First-principles data

[r2SCAN] (001)-oriented orthorhombic Ti2TaCo3 surface in Imma, no. 74, film thickness 17.6 Å: mean distance to the nearest neighbour = 2.489 Å, distance between the film's outermost nuclei = 16.13 Å, shortest distance between two atoms = 2.358 Å
[PBEsol+D3] PbCdSnS3 in P3m1: mean electron effective mass = 0.25 electron masses
[r2SCAN] tetragonal LaNi2Si2 in P4/nmm, no. 129: volume = 16.1 Å³ per atom
[HSE06] (11-20)-oriented hexagonal BaPdAs surface in P-6m2, no. 187, film thickness 4.3 Å (remark: doubtful): density of states within about 0.2 eV of the Fermi level = 0.777 states/eV per atom
[OFR2] orthorhombic V4Cr3Ru in Pmmm, no. 47: theoretical band gap = 0.00 eV
[r2SCAN] tetragonal Zr3Pd2Zn in P4mm, no. 99, substitutional In on the Pd site (In_Pd) (13-fold site), 1/8 substitution: substitution energy = 1.33 eV
[r2SCAN] Al3InO4 in Amm2 (remark: doubtful: the cell and its end members may not have kept one structure): energy of mixing from InO and AlO in the I4/mmm structure = -20.25 meV/atom
[PBEsol] MgYAu4Zn2, (11-20) film, about 9 Å thick, with Cd for the outermost Au: theoretical band gap = 0.00 eV